First-principles data

Calculations on B6 Ta2 Yb1 (P6/mmm) with DFT (r2SCAN) yield a nearest-neighbour B–B distance of 1.79 angstrom, a minimum Ta–B interatomic distance of 2.42 angstrom and a minimum Yb–B interatomic distance of 2.63 angstrom. With DFT (r2SCAN), we obtain for Al3 Hf1 Pt4 (R-3m) an absorptive part of the interband relative permittivity at 0.5 eV of 54, an absorptive part of the interband relative permittivity at 0.75 eV of 45, an absorptive part of the interband relative permittivity at 1 eV of 46, an absorptive part of the interband relative permittivity at 1.25 eV of 38, an absorptive part of the interband relative permittivity at 1.5 eV of 27 and an absorptive part of the interband relative permittivity at 2 eV of 16.